ZrPd2Cu (space group I4/mmm) | BEEF-vdW | calculated band gap: 0.00 eV